Simulation summary

crystal & symmetry & case & theory & electron affinity (EA) [eV] \\
\hline
rhombohedral cadmium cyanamide (11-20) & R-3m & 15.9-Å-thick slab & HSE06 & 2.22 \\
rhombohedral ordered Mg$_{0.25}$Cd$_{0.75}$S$_{0.5}$Se$_{0.5}$ (11-20) & R3m & 10.5-Å-thick slab & r2SCAN+D3(BJ)-ATM & 4.01 \\
orthorhombic ordered Mg$_{0.5}$Cd$_{0.5}$S (010) & Pmc2$_1$ & 14.1-Å-thick slab & HSE06 & 3.71 \\
α-quartz GeO2 & P3121 & (10-11) surface, 3.4 Å film & AM05 & 5.89 \\
MgZnSSe & P63mc & (10-10) surface, 3.5 Å film & N12-SX & 2.49 \\
monoclinic calcium hexafluorotitanate (100) & C2/m & 12.3-Å-thick slab & LAK & 4.47 \\
zincblende lithium chloride (110) & - & 11.5-Å-thick slab & HSE06 & 1.35 \\
Ba2ZnNAs & P21/m & (010) surface, 4.1 Å film & HSE06 & 1.25 \\
rhombohedral ordered Ba$_{0.5}$Sr$_{0.5}$Te (11-20) & R3m & 4.7-Å-thick slab & r2SCAN & 2.07 \\
InAl3As3Sb & Cm & (010) surface, 10.4 Å film & PBEsol & 4.44 \\
rhombohedral CaLi$_4$Sb$_2$ (10-11) & R-3m & 7.9-Å-thick slab & r2SCAN+rVV10 & 1.65 \\
cubic radium telluride (110) & Fm-3m & 12.6-Å-thick slab & r2SCAN & 2.18 \\
SrSiV2O8 & P-3 & (10-10) surface, 9.2 Å film & HSE06 & 5.02 \\
orthorhombic AlGa$_2$N$_3$ (100) & Cmc2$_1$ & 4.7-Å-thick slab & PBEsol & 4.08 \\
rhombohedral AlIn$_4$N$_3$P$_2$ (11-20) & R3m & 3.7-Å-thick slab & BEEF-vdW & 3.97 \\
orthorhombic bismuth indate (001) & Pnma & 11.2-Å-thick slab & PBEsol & 2.95 \\
As$_2$LaLi$_3$ & - & (10-10) film, thickness ≈ 11 Å, Na substituted for the outermost Li & HSE06 & 2.65 \\
Hf$_2$S$_{10}$SnTi$_2$ & - & sheet & WC & 5.74 \\
HgSbP & P3m1 & (11-20) surface, 9.6 Å film & r2SCAN & 3.81 \\
trigonal Cl$_6$InMgV (11-20) & P312 & 9.5-Å-thick slab & HSE06 & 4.93 \\
monoclinic Ag$_2$Cr$_2$MnS$_6$ (110) & C2/m & 10.1-Å-thick slab & PBEsol & 4.94 \\
monoclinic PtSc$_2$Sn (010) & P2$_1$/m & 4.4-Å-thick slab & MGGAC & 3.87 \\
monoclinic HfSeTe & P2$_1$/m & sheet, 1-layer & MS-PBEl & 4.75 \\
hexagonal AsAuCa (11-20) & P6$_3$mc & 11.0-Å-thick slab & PBEsol & 3.52 \\
RhTeBr & P21/m & sheet, 2 layers & HSE12s & 5.31 \\
orthorhombic Se$_3$TaTl (010) & Pnma & 5.4-Å-thick slab & HSE06 & 4.60 \\
RbS$_2$Sc & - & (11-20) film, thickness ≈ 10 Å, Cs substituted for the outermost Rb & PBEsol & 2.41 \\
HgP2 & Pna21 & (100) surface, 4.9 Å film & r2SCAN & 3.58 \\
monoclinic AuRbS$_2$Se (110) & C2/c & 10.9-Å-thick slab & r2SCAN & 3.44 \\
monoclinic cesium tetrafluoroantimonate(III) & C2 & (100) surface, 3.8-Å-thick slab & mBEEF & 2.42 \\
rhombohedral AcCsSSe (11-20) & R3m & 6.7-Å-thick slab & PBEsol & 1.94 \\
orthorhombic AgK$_2$Se$_4$V (100) & Fddd & 4.4-Å-thick slab & HSE06 & 3.67 \\